Calculated properties

[r2SCAN+rVV10] CdIn2SnP4 in I-42m: mean surface energy of the equilibrium shape = 0.87 J/m², share of the equilibrium shape on its main form of face = 38 %, flatness of the equilibrium shape = 1.02, elongation of the equilibrium shape = 1, sphericity of the equilibrium shape = 0.95, formation energy of a 5 nm particle = -0.082 eV per atom